First-principles data

Formula	Space group	Case	Functional	Remark	Result
La2Si2O7	C2/m	-	MACE-MPA-0 (machine-learned potential)	-	lowest zone-center optical phonon frequency (negative if imaginary) 51.46 cm^-1
HfTa	Pm-3m	-2.25% biaxial (001) strain at constant perpendicular cell length	PET-OMAD-S (machine-learned potential)	-	lowest zone-center optical phonon frequency (negative if imaginary) 153.5 cm^-1
TiNi2Al5	I4/mmm	-	PET-OMat-S (machine-learned potential)	-	lowest zone-center optical phonon frequency (negative if imaginary) 159.5 cm^-1
LuSF	R-3m	-	r2SCAN	-	lowest zone-center optical phonon frequency (negative if imaginary) 45.74 cm^-1; mean high-frequency relative permittivity 4.597; directionally averaged long-wavelength refractive index 2.144; birefringence (n_e − n_o) 0.017
BaMg5Au2	Immm	-	MACE-MPA-0 (machine-learned potential)	-	lowest zone-center optical phonon frequency (negative if imaginary) 55.07 cm^-1
NiIrPt4Al8	P2/m	-	PBEsol	-	lowest zone-center optical phonon frequency (negative if imaginary) 71.12 cm^-1
WCr3P6Sb2	Cm	-	SevenNet-l3i5 (machine-learned potential)	-	lowest zone-center optical phonon frequency (negative if imaginary) 63.32 cm^-1
LiSbSe2	R-3m	-	LDA	-	lowest zone-center optical phonon frequency (negative if imaginary) 78.02 cm^-1
Ba2PbGeO6	P4/mmm	-	SevenNet-l3i5 (machine-learned potential)	-	lowest zone-center optical phonon frequency (negative if imaginary) -230.0 cm^-1
Ag2CuSn	P3m1	-	PET-OMat-S (machine-learned potential)	-	lowest zone-center optical phonon frequency (negative if imaginary) 44.39 cm^-1
Zr2GeBiTe2	P-4m2	-	rev-vdW-DF2	-	lowest zone-center optical phonon frequency (negative if imaginary) 64.79 cm^-1; R at 589 nm 50.48 %; refractive index at a wavelength of 589 nm 4.120; absorption index k at 589 nm 2.658; refractive index at a wavelength of 193 nm 1.207; absorption index k at 193 nm 2.321
C4H16Cl4FeN2	P21/c	-	r²SCAN+D3(BJ)	-	lowest zone-center optical phonon frequency (negative if imaginary) 31.64 cm^-1
ScMnPd4	F-43m	-	SevenNet-0 (machine-learned potential)	-	lowest zone-center optical phonon frequency (negative if imaginary) -53.38 cm^-1
Zr3Bi2As	Cmcm	-	PET-OMAD-S (machine-learned potential)	-	lowest zone-center optical phonon frequency (negative if imaginary) 38.14 cm^-1
PtCoGeSi	P4mm	-	HSE06	doubtful: a missing or small moment may come from starting with too little spin, or none	lowest zone-center optical phonon frequency (negative if imaginary) 135.3 cm^-1
InB3NP3	Pm	-	GFN1-xTB (tight binding)	-	lowest zone-center optical phonon frequency (negative if imaginary) 58.06 cm^-1